DFT results

Compound, Symmetry, Theory, Result
Pr4BiPdTe3, "R3m, rhombohedral", r2SCAN+rVV10, width of the hyperbolic range of photon energy 0.00 eV; chroma C* 5; lightness L* 60; redness a* -3; yellowness b* -3; least plasma energy over polarisations 4.14 eV
KLiZnSbP, "P4/nmm, tetragonal", r2SCAN, width of the hyperbolic range of photon energy 1.74 eV; chroma C* 27; lightness L* 59; redness a* 26; yellowness b* 7; least plasma energy over polarisations 0.22 eV
Al20Si4P15, Pmma, r2SCAN, width of the hyperbolic range of photon energy 0.52 eV; chroma C* 3; lightness L* 64; redness a* -2; yellowness b* -3; ratio of the second-greatest to the greatest of the three principal plasma energies 0.91
CaAlSi4, "R-3m, rhombohedral", r2SCAN, width of the hyperbolic range of photon energy 0.00 eV; chroma C* 6; lightness L* 72; redness a* 1; yellowness b* -6; share of sunlight that a flat surface absorbs 58 %
MgAl3Si4, Im-3m, r2SCAN, width of the hyperbolic range of photon energy 0.00 eV; chroma C* 2; lightness L* 96; redness a* -2; yellowness b* -1; least plasma energy over polarisations 12.45 eV
Ba3ScTe5, P63/mcm, r2SCAN, width of the hyperbolic range of photon energy 1.21 eV; chroma C* 5; lightness L* 59; redness a* -3; yellowness b* -4; least plasma energy over polarisations 0.18 eV
Y7In3N2, "Cmmm, orthorhombic", r2SCAN, width of the hyperbolic range of photon energy 0.00 eV; chroma C* 2; lightness L* 76; redness a* 2; yellowness b* 0.0; least plasma energy over polarisations 1.94 eV
NiAlSi, "Cmce, orthorhombic", r2SCAN, width of the hyperbolic range of photon energy 0.00 eV; chroma C* 2; lightness L* 75; redness a* -2; yellowness b* 1; least plasma energy over polarisations 4.48 eV
K6O, "P6_3/m, hexagonal", r2SCAN, width of the hyperbolic range of photon energy 0.00 eV; chroma C* 14; lightness L* 78; redness a* 2; yellowness b* 14; least plasma energy over polarisations 2.52 eV
β-Ta, "P4_2/mnm, tetragonal", r2SCAN, width of the hyperbolic range of photon energy 0.00 eV; chroma C* 3; lightness L* 82; redness a* -1; yellowness b* 3; least plasma energy over polarisations 1.66 eV